Computed values

slab model of the tetragonal Hf0.5Zr0.5O2 (112) surface (P42/nmc, free-standing, 8 cation layers), indexing cell: 3.6 × 3.6 × 5.2 Å, cation order: alternating Hf/Zr planes, H2O coverage: 4 per 37 Å² cell on each face
functional: r²SCAN+rVV10
remark: not checked against measurements; it may have no barrier to the lower form; only metastable
surface stress along the cell's 5.06 Å edge (positive if tensile): 1.38 N/m
surface stress perpendicular to the cell's 5.06 Å edge (positive if tensile): 0.97 N/m
magnitude of the shear surface stress along the cell's 5.06 Å edge: 0.00 N/m

a free-standing (101) film of 4 cation layers cut from polar orthorhombic (Pca21) ZrO2, polar axis c, with 1 × (F⁻ added on the positive face and O replaced by F on the negative face) per 37 Å² cell
functional: r²SCAN+rVV10
remark: not checked against measurements
surface stress along the cell's 5.06 Å edge (positive if tensile): -0.56 N/m
surface stress perpendicular to the cell's 5.06 Å edge (positive if tensile): 2.65 N/m
magnitude of the shear surface stress along the cell's 5.06 Å edge: 0.20 N/m